At the PBEsol level, PdNiSc2 in P4/mmm, tetragonal shows a bulk modulus K of 122 GPa.

According to HSE06, GaZnTiMg in Pmmm, orthorhombic has a near-Fermi-level density of states (DOS, window half-width ≈ 0.2 eV) of 0.317 states/eV per atom, a Fermi-surface average of vF of 5.696 10⁵ m/s, a VRH shear modulus G of 63.52 GPa, an E_Hill of 154.8 GPa, a Poisson's ratio (Voigt–Reuss–Hill average) of 0.218 and a longitudinal acoustic velocity (polycrystalline average) of 5.753 km s⁻¹.

According to r2SCAN-L, SbSeCl in C2/m, monoclinic has a calculated minimum direct band gap of 1.577 eV.

At the PBEsol level, InAuHf in F-43m, cubic shows an electron band mass of 0.30 m0.